Computed values

Calculations on Pt2SeS (space group P42/mcm) with r2SCAN+rVV10 yield a formation energy of -0.41 eV atom⁻¹.